First-principles data

Mo6VTi in P4/mmm was studied in r2SCAN+D3(BJ)-ATM, where its electronic density of states near the Fermi level (within about 0.4 eV) equals 0.615 states/eV per atom.

Within PBEsol, Cu3Co7 in P3m1 is found to have a unit cell dimension a of 2.466 Å and a c of 20.22 Å.

A W_Cr center (6-fold site) in η-Cr3Nb3C (1 out of 12) was studied in MACE-MPA-0 (machine-learned potential), where its substitutional energy equals 0.11 eV.

Sn2BeMgAs4 (100) in I-4 (8.7 Å thick film) was studied in PBEsol, where its surface energy γ equals 0.79 J m⁻².

Within r2SCAN+D3(BJ), a neutral As-on-Zr antisite (14-fold site) in Zr6RhAs2 in P31m (27-atom cell) is found to have an electronic density of states near the Fermi level (within about 0.4 eV) of 0.649 states/eV per atom.

ZrLi2Na2S2O2 in C2/m was studied in r2SCAN, where its reciprocal of the direction-averaged inverse hole effective mass equals 0.670 m_e.

Zr3GaN in Cmcm was studied in PBEsol, where its K_0 equals 153 GPa.

Within PBEsol+SOC, an Ag_Fe center in B20 FeSi (1 out of 32) (remark: doubtful: the moment doesn't fit the electron count, so bands are partly filled on this k-mesh) is found to have a net spin magnetisation per cell of 25.9 μB, a maximum local spin moment of 1.286 μB and a max. abs. orbital moment on a single atom of 0.054 μB.